DFT results

Within HSE12, Sb substituting for Sn (SbSn) in Au$_{7}$AgIn$_{2}$Sn$_{2}$ [C2/m] (substituted fraction x = 1/4) (remark: doubtful) is found to have a density of states within about 0.4 eV of the Fermi level of 0.265 states/eV per atom.